DFT results

Within transition-state theory on rev-vdW-DF2//r²SCAN+rVV10, the etch step (*Si)2(*SiH)SiH + H2O(g) + NH3(g) → (*Si)2(*SiH)Si(OH) + H2(g) + NH3(g) (H2O replacing H, with NH3 as the proton's relay) on Si(100)(2×1)-H, one H atop each dimer atom (1.18 nm² surface cell) (remark: r2SCAN+rVV10 missed its lab check on barriers; the saddle may be that of another motion) is found to have a log10 of the rate constant of crossing the barrier in s⁻¹ (from the adsorbed state, 25 °C) of 0.0, a log10 of the rate constant of crossing the barrier in s⁻¹ (from the adsorbed state, 250 °C) of 4.5 and a log10 of the rate constant of crossing the barrier in s⁻¹ (from the adsorbed state, 600 °C) of 6.7.

Within transition-state theory on r²SCAN+rVV10, the etch step (*Ge)2(*SiF)GeF → the surface without it + GeF2(g) (GeF2 leaving, with its neighbour's F) on Si0.5Ge0.5(100)-(2×1) with its dimer atoms each bearing one F (1.22 nm² surface cell) (remark: this method missed its lab check on barriers; for the first to leave a perfect terrace; one random arrangement of the alloy; the products lie above the transition state) is found to have a log10 of the rate constant of crossing the barrier in s⁻¹ (25 °C) of -52.6, a log10 of the rate constant of crossing the barrier in s⁻¹ (250 °C) of -23.7 and a log10 of the rate constant of crossing the barrier in s⁻¹ (600 °C) of -8.3.